TiCl₄ adsorbed on the H-precovered Si-terminated C54-TiSi₂(111) surface (17.6 H/nm²), in-plane cell area 1.36 nm² / RPBE//rev-vdW-DF2 (remark: the same calculation in rev-vdW-DF2 missed its lab check on clean surfaces; the surface itself rearranges; the layer has a lower arrangement that the search missed; the search may have missed a lower arrangement of the layer; may include a further rebuilding of the surface; it binds differently on the clean surface) / adsorption energy penalty vs. the clean surface (positive = weaker binding) -0.30 eV
WBr5 adsorbed on Si-terminated tetragonal WSi2(112) precovered with 5.6 Br per nm², 1.24 nm² cell / RPBE//rev-vdW-DF2 (remark: the same calculation in rev-vdW-DF2 missed its lab check on clean surfaces; the surface itself rearranges; the layer rearranges into a higher form than its reference, and a lower one may exist; the layer has a lower arrangement that the search missed; it binds differently on the clean surface) / adsorption energy penalty vs. the clean surface (positive = weaker binding) 3.00 eV
Ru(MeCp)2 adsorbed on Ru(0001) precovered with 7.5 NH per nm², in-plane cell area 1.59 nm² / r2SCAN+rVV10//rev-vdW-DF2 (remark: the same calculation in rev-vdW-DF2 missed its lab check on clean surfaces; the layer has a lower arrangement that the search missed; it binds differently on the clean surface) / adsorption energy penalty vs. the clean surface (positive = weaker binding) 0.45 eV
Si₃H₈ adsorbed on the Si-terminated NbSi₂(101̄2) surface precovered with 13.7 Si atoms/nm², in-plane cell area 1.53 nm² / rev-vdW-DF2 (remark: this method missed its lab check on clean surfaces; an adsorbed state may be short-lived; it may split as it lands; the layer has a lower arrangement that the search missed; it binds differently on the clean surface) / adsorption energy penalty vs. the clean surface (positive = weaker binding) 0.93 eV
MoO₂Cl₂ adsorbed on the Si-terminated Mo₃Si(110) surface precovered with 17.7 Si atoms/nm², in-plane cell area 1.35 nm² / optB88-vdW//rev-vdW-DF2 (remark: the same calculation in rev-vdW-DF2 missed its lab check on clean surfaces; the surface itself rearranges; the layer rearranges into a higher form than its reference, and a lower one may exist; an adsorbed state may be short-lived; it may split as it lands; the search may have missed a lower arrangement of the layer) / adsorption energy penalty vs. the clean surface (positive = weaker binding) 0.45 eV
Sc(Me-amd)3 adsorbed on Al/Sc-terminated Al3Sc(111) precovered with 2.0 Me-amd per nm², 2.03 nm² cell, Me-amd: N,N'-dimethylacetamidinate / r2SCAN+rVV10//rev-vdW-DF2 (remark: the same calculation in rev-vdW-DF2 missed its lab check on clean surfaces; it binds differently on the clean surface) / adsorption energy penalty vs. the clean surface (positive = weaker binding) 1.88 eV
RhCl(CO)₂ on Al/Rh-terminated RhAl(110) in the presence of preadsorbed CH₃ (5.9 × 10¹⁴ cm⁻²), in-plane cell area 1.01 nm² / RPBE//rev-vdW-DF2 (remark: the same calculation in rev-vdW-DF2 missed its lab check on clean surfaces; it may split as it lands; an adsorbed state may be short-lived) / adsorption energy penalty vs. the clean surface (positive = weaker binding) 1.17 eV
CH₃ on Ir(111) precovered with C5HF6O2 (hfac) at 1.9 per nm², 1.61 nm² cell, hfac: hexafluoroacetylacetonate / RPBE//rev-vdW-DF2 (remark: the same calculation in rev-vdW-DF2 missed its lab check on clean surfaces; the clean surface's cell may differ in width) / adsorption energy penalty vs. the clean surface (positive = weaker binding) 0.39 eV
Co(CH₂CHCH₂)(CO)₃ adsorbate on the Co/Si-terminated CoSi(100) slab with a pre-existing Si adlayer of 14.1 atoms nm⁻², in-plane cell area 1.56 nm² / RPBE//rev-vdW-DF2 (remark: the same calculation in rev-vdW-DF2 missed its lab check on clean surfaces; the surface itself rearranges; an adsorbed state may be short-lived) / adsorption energy penalty vs. the clean surface (positive = weaker binding) 0.66 eV
SiH2Cl2 adsorbed on Si-terminated IrSi(011) (axes b < a < c) precovered with 4.4 PF3 per nm², in-plane cell area 1.57 nm² / RPBE//rev-vdW-DF2 (remark: the same calculation in rev-vdW-DF2 missed its lab check on clean surfaces; an adsorbed state may be short-lived) / adsorption energy penalty vs. the clean surface (positive = weaker binding) -0.05 eV
Rh(C₂H₄)₂(O2C5H7) adsorbed on Al-precovered Rh(211) at 5.6 Al nm⁻², 1.78 nm² cell, acac: acetylacetonate / RPBE//rev-vdW-DF2 (remark: the same calculation in rev-vdW-DF2 missed its lab check on clean surfaces; it may split as it lands; it binds differently on the clean surface) / adsorption energy penalty vs. the clean surface (positive = weaker binding) -0.61 eV
SiH₃ adsorbed on a CoSi₂(111) slab, Si-terminated and precovered with 3.4 EtCp per nm², in-plane cell area 1.49 nm² / rev-vdW-DF2 (remark: this method missed its lab check on clean surfaces; the surface itself rearranges; the layer has a lower arrangement that the search missed; the clean surface's cell may differ in width) / adsorption energy penalty vs. the clean surface (positive = weaker binding) 0.24 eV
HCl adsorbed on a PtSi(011) slab (axes b < a < c), Si-terminated and precovered with 7.6 Pt per nm², in-plane cell area 1.58 nm² / r2SCAN+rVV10//rev-vdW-DF2 (remark: the same calculation in rev-vdW-DF2 missed its lab check on clean surfaces; an adsorbed state may be short-lived; the layer has a lower arrangement that the search missed; it binds differently on the clean surface) / adsorption energy penalty vs. the clean surface (positive = weaker binding) -0.16 eV
SiH3CH3 adsorbed on Si-terminated tetragonal MoSi2(112) precovered with 3.6 (Cp) per nm², 1.65 nm² cell / optB88-vdW//rev-vdW-DF2 (remark: the same calculation in rev-vdW-DF2 missed its lab check on clean surfaces; the search may have missed a lower arrangement of the layer; the clean surface's cell may differ in width) / adsorption energy penalty vs. the clean surface (positive = weaker binding) -0.03 eV
EtCp adsorbed on Ni/Si-terminated NiSi(111) precovered with 1.3 (EtCp) per nm², 1.54 nm² cell / rev-vdW-DF2 (remark: this method missed its lab check on clean surfaces; the clean surface's cell may differ in width) / adsorption energy penalty vs. the clean surface (positive = weaker binding) 0.18 eV
H₂ on I-precovered Mo(110) (6.2 I/nm²), in-plane cell area 1.12 nm² / optB88-vdW//rev-vdW-DF2 (remark: the same calculation in rev-vdW-DF2 missed its lab check on clean surfaces; it may split as it lands) / adsorption energy penalty vs. the clean surface (positive = weaker binding) 0.23 eV